Computed values

Formula  Symmetry  Functional  Result
LaRh2GaSi  P4/nmm  r²SCAN  shear modulus 41.4 GPa; Young's modulus 113 GPa; Poisson ratio 0.37; density 8.14 g/cm³; hydrostatic bulk modulus 140 GPa; universal anisotropy index 0.48
Rh7Al3  C2/m  r²SCAN  interband ε2 (0.5 eV) 110; interband ε2 (0.75 eV) 77; interband ε2 (1 eV) 62; interband ε2 (1.25 eV) 46; interband ε2 (1.5 eV) 39; interband ε2 (2 eV) 28
BaAg4Al4  P4_2/nmc  r²SCAN  permittivity at 633 nm (ε1) -4.4; permittivity at 633 nm (ε2) 24
Ag3PaCl8  C222  HSE06  calculated least direct gap 2.68 eV; calculated band gap with spin-orbit coupling 2.43 eV; calculated least direct gap with spin-orbit coupling 2.43 eV
CuInHfTe3  Cmcm  HSE06  calculated least direct gap 0.45 eV; calculated band gap with spin-orbit coupling 0.26 eV; calculated least direct gap with spin-orbit coupling 0.26 eV
CaMnCuC  P4/nmm  r²SCAN  magnetisation 0.40 T; spin polarisation at Fermi level -6 %
LiRuF6  R-3  r²SCAN  volume 12.3 Å³/atom
Pd6Cu5Si  Cmmm  r²SCAN  resistivity times mean free path along worst axis 20.7 ×10⁻¹⁶ Ω m²
CaNi9Si2  I41/amd  r²SCAN  resistivity times mean free path along worst axis 14.1 ×10⁻¹⁶ Ω m²
Pd2PtAs  Cmcm  r²SCAN  interband ε2 (3 eV) 12; interband ε2 (5 eV) 8.0
Sc5Ir4Ag  P4/mmm  r²SCAN  interband ε2 (3 eV) 7.5; interband ε2 (5 eV) 17
KHg2PdF8  P-1  r²SCAN  field gradient Vzz (K) 1.92 ×10²¹ V/m²; field gradient's asymmetry (K) 0.39; quadrupole coupling size (K) 2.80 MHz; highest NQR line (K) 1.43 MHz